Calculated properties

the AgCu₂Al₄(0001) surface (#166) (15.3 Å film) was studied in HSE06, where its work function Φ equals 4.0 eV.